Simulation summary

According to LAK on r2SCAN geometries, an In atom (neighbours O at 2.05, 2.12, 2.23 and 2.26 Å; nearest metal Ga at 3.11 Å; 2.0 Å from the defect) with the most spin in its sphere at an O vacancy with one H 3.9 Å away (charge 0; as H on metal; the missing O was bonded to 1 In, 2 Ga and 1 Zn; the metals nearest to the vacant site are In at 2.0 Å, Zn at 2.3 Å, Zn at 2.4 Å, In at 2.6 Å and Zn at 3.5 Å) in amorphous InGaZnO4 with a low mass density of 5.24 g cm⁻³ (remark: a learned potential made the glass; it may ionize in a larger cell; this form is never the stable one in HSE06) has a s contribution to the local spin moment in the PAW sphere of 0.115 electrons, a p-orbital spin population in the atom's PAW sphere of 0.067 electrons and a nd↑ − nd↓ in the atom's PAW sphere of -0.002 electrons.